Within PBEsol, the Sr-In compound SrIn5 in P6/mmm (+2.25% shear strain between [11-20] and [0001]) is found to have a lowest zone-center optical phonon frequency (negative if imaginary) of 34.50 cm-1. Sc2SeP in R3m was studied in PBEsol, where its lowest zone-center optical phonon frequency (negative if imaginary) equals 157.7 cm-1, its basal-plane resistivity due to electron-phonon scattering at room temperature equals 21.05 μΩ cm, its phonon-induced electrical resistivity in the c direction at room temperature equals 144.0 μΩ cm, its electron-phonon coupling strength λ equals 0.252 and its electronic MFP λe (T = 300 K) equals 6.278 nm. CsYSTe in R3m was studied in HISS, where its lowest zone-center optical phonon frequency (negative if imaginary) equals 55.77 cm-1. Rb2AgZrOF5 in I4mm was studied in PBEsol, where its lowest zone-center optical phonon frequency (negative if imaginary) equals -67.08 cm-1, its ε∞ (isotropic average) equals 2.680, its polarization-averaged long-wavelength refractive index equals 1.637 and its birefringence (ne − no) equals 0.124. the In-Ga-Bi compound InGa5Bi6 in P3m1 (-3% biaxial strain in the (0001) plane) was studied in r2SCAN (remark: doubtful: differences from other cells or methods may come from unequal k-meshes, smearings or other settings), where its lowest zone-center optical phonon frequency (negative if imaginary) equals 19.24 cm-1. BaSb2O6 in Pbam was studied in r2SCAN, where its lowest zone-center optical phonon frequency (negative if imaginary) equals 69.61 cm-1. Rb5HBr3F in Cm (on the lattice of Cs5HBr3F) was studied in r2SCAN, where its lowest zone-center optical phonon frequency (negative if imaginary) equals -60.50 cm-1, its ε∞ (isotropic average) equals 2.239 and its polarization-averaged long-wavelength refractive index equals 1.496. CoPdAg2In in P3m1 was studied in PBEsol, where its lowest zone-center optical phonon frequency (negative if imaginary) equals 94.51 cm-1.